Calculated properties

Within PBEsol, Mg4TeS3O16 [No. 215] is found to have an electron band mass of 2.00 mₑ.
The (010) surface plane of Zr2NiSi2 [No. 12] (thickness t = 5.8 Å) was studied in EV93, where its DOS within ~0.2 eV of EF equals 0.875 states/eV per atom.
The Br_{Te} defect (2-fold site) in Al5Sb3Te3 [No. 6] (1 out of 9) was studied in r2SCAN+rVV10, where its computed maximum gap around the Fermi energy equals 1.414 eV and its computed energy gap between occupied and unoccupied states equals 0.000 eV.
Within r2SCAN+rVV10, the neutral Hf_{Ba} defect in Ba2HfFeO6 [No. 225] (30-atom supercell, referenced to the pure elements) (remark: doubtful: it includes the strain energy of another functional's geometry) is found to have a formation enthalpy of -2.0 eV.
Within B3LYP, Rb2CaMgSb2 [No. 115] is found to have a computed maximum gap around the Fermi energy of 2.190 eV and a computed energy gap between occupied and unoccupied states of 2.190 eV.
The (010) surface plane of GaO [No. 71] (thickness t = 9.9 Å) was studied in r2SCAN, where its electron affinity χ equals 3.0 eV.
Within MACE-MPA-0 (machine-learned potential), P substituting for Se (site 1 of 3) in Zn7S4Se3 [R3m] (1 in 9) is found to have a ΔE_sub of 1.3 eV.
Within HSE06, CsAlSe2 [C2/c] is found to have a computed minimum vertical band gap of 3.766 eV.
Within HSE06, NaLa2TlSe2S2 [No. 10] is found to have an orientationally averaged effective hole mass (harmonic average) of 0.322 mₑ and an energy of mixing ΔE_mix (reference states: NaLa2TlSe4 and NaLa2TlS4, both in space group P2/m) of 9.426 meV atom⁻¹.
The (10-10) surface of TiCoAl [P63/mmc] (10.8 Å film) was studied in PBEsol, where its E_surf equals 2.6 J/m^2.
rock salt InSb [No. 225] was studied in r2SCAN, where its DOS within ~0.4 eV of EF equals 0.558 states/eV per atom.
The (110) surface plane of YCuP [No. 109] (thickness t = 6.9 Å) was studied in MACE-MPA-0 (machine-learned potential), where its E_surf equals 1.2 J/m^2.
The (10-10) surface plane of SrPdIn [No. 189] (thickness t = 19.6 Å) was studied in r2SCAN, where its work function equals 2.5 eV.
The (001) surface plane of In2Sn [No. 12] (thickness t = 13.0 Å) was studied in LDA (remark: doubtful), where its DOS within ~0.2 eV of EF equals 0.465 states/eV per atom.
The Au_{In} defect in PtIn2 [No. 225] (1 out of 16) was studied in r2SCAN, where its DOS within ~0.4 eV of EF equals 0.373 states/eV per atom.
Within PBEsol, the (100) surface plane of WRhNi6 [No. 139] (thickness t = 3.6 Å) is found to have an E_surf of 2.7 J/m^2.
The neutral Ga_{Pd} defect (site 1 of 3) in La2Pd3NiGa2 [No. 156] (32-atom supercell, referenced to the pure elements) was studied in PBEsol, where its formation enthalpy equals 0.8 eV.
The (010) surface plane of CaYO2Cl [No. 12] (thickness t = 3.9 Å) was studied in r2SCAN, where its E_surf equals 0.8 J/m^2.
The (10-10) surface plane of Y3Au2Ag3 [No. 189] (thickness t = 19.1 Å) was studied in WC, where its DOS within ~0.2 eV of EF equals 0.703 states/eV per atom.
Within WC, the neutral V_{Cu} defect in PdCuIn4 [No. 97] (24 atoms/cell) is found to have a DOS within ~0.4 eV of EF of 0.412 states/eV per atom.
A neutral Rh vacancy (next to 1 Au and 6 La) in La6Rh2CoAu [R3] (30-atom cell) was studied in HSE06, where its DOS within ~0.4 eV of EF equals 0.711 states/eV per atom.
The neutral V_{Zn} defect in BaZnGa [No. 62] (24-atom supercell, referenced to the pure elements) was studied in r2SCAN, where its formation enthalpy equals 0.8 eV.
Mn2Al5Cd7 [No. 5] was studied in PET-OMat-S (machine-learned potential) (remark: doubtful: the cells may differ in a second way, such as a distortion that only some of them made, so their differences needn't come from the stated change), where its B0 equals 54 GPa.
Within AM05, the (001) surface of MoNi3 [Pmmn] (8.8 Å film) (remark: doubtful: it includes the strain energy of another functional's geometry) is found to have an E_surf of 3.3 J/m^2.